Computed values

TiO2 in the rutile structure with Sn occupying 1 of the Ti sites in 8 formula units, C2/m film in (110) orientation, strained 0% along both in-plane directions
functional: GGA-PBEsol
remark: not checked against measurements
lowest non-acoustic phonon frequency at the gamma point (24-atom cell, LO-TO splitting omitted): 35 1/cm
highest Γ-point optical phonon frequency (24-atom cell, without LO-TO splitting): 789 1/cm